DFT results

- orthorhombic PdPt5Ge3 in Amm2: PET-OMat-S (machine-learned potential) (remark: doubtful: the cell and its end members may not have kept one structure) alloy formation enthalpy from the P-62m parent compounds Pt2Ge and Pd2Ge -19.24 meV per atom